OH-containing amorphous SiO₂ (OH/Si molar ratio 1/6, cell composition Si₃₆O₇₅H₆), one N2 molecule, guest stationary in the most stable position of one cell, its centre 3.17 Å from the nearest atom of the empty glass, nearest guest–host pair N–O at 3.05 Å / r²SCAN+rVV10 (remark: the glass is a bond-switching model) / net Bader charge on the molecule 0.00 e / guest molecule bond length 1.112 angstrom / maximum atomic displacement of the glass 0.07 angstrom / strain energy stored in the glass 0.00 eV
amorphous Si3N4 with 4.3 NH2 and 4.3 NH per nm², reaction N-H* + SiH3(NSi2H6) → N-SiH2(NSi2H6)* + H2, 1.16 nm² cell, gas at 10 Pa / transition-state theory on HSE06-D3(BJ)//r²SCAN+rVV10 (remark: r2SCAN+rVV10 missed its lab check on sticking probabilities; a lower path may exist; an unconfirmed saddle; its edge-sharing tetrahedra may be unusually reactive; one patch of a glass that a learned potential made; the slab has a lower form; with estimated vibrations) / log10 of the net rate per site in s⁻¹ at 150 °C, ignoring competing reactions -2.6 / log10 of the net rate per site in s⁻¹ at 250 °C, ignoring competing reactions -2.3 / log10 of the net rate per site in s⁻¹ at 350 °C, ignoring competing reactions -2.2 / log10 of the net rate per site in s⁻¹ at 450 °C, ignoring competing reactions -2.0
C on the N site at the 180° domain boundary on the (21-30) plane in wurtzite AlN, defect of charge -1, one per 81 Å² of domain wall, -2% biaxial strain at right angles to the polar axis, IDB* advancing by moving its pre-existing kinks (one every 2½ cells) / PBEsol on r²SCAN+rVV10 geometries (remark: not checked against measurements) / intrinsic domain-wall motion barrier (no defect) for the same wall area 1.161 eV
gas-phase reaction RhBr3 → RhBr2 + Br / a collision-limit estimate on r²SCAN-D4//PBE0-D3(BJ) (remark: not checked against measurements; a ground state's spin is unsure) / log10 of an upper bound on the high-pressure rate constant in s⁻¹ at 200 °C -6.0 / log10 of an upper bound on the high-pressure rate constant in s⁻¹ at 300 °C -2.1 / log10 of an upper bound on the high-pressure rate constant in s⁻¹ at 400 °C 0.6